crystal	system	functional	remark	log10 of the uptake rate on Si3N4 over that on SiO2 (150 °C)	log10 of the uptake rate on Si3N4 over that on SiO2 (250 °C)	log10 of the uptake rate on Si3N4 over that on SiO2 (350 °C)
NH<sub>2</sub>/NH-terminated a-Si<sub>3</sub>N<sub>4</sub> (4.3 and 4.3 nm⁻², respectively) versus OH-terminated a-SiO<sub>2</sub> (4.1 nm⁻²)	initial uptake of bis(2,4-dimethylpentadienyl)ruthenium with no inhibitor, p<sub>precursor</sub> = 10 Pa	transition-state theory on r2SCAN+rVV10 (no better than guessing on published processes)	this method missed its lab check on sticking probabilities; first steps on ideal surfaces, not a film's selectivity; one patch of a glass that a learned potential made; the slab has a lower form; this approach missed its lab check on selectivity; uptake on Si3N4 may be too high; uptake on SiO2 is rough	0.0	-1.1	-1.2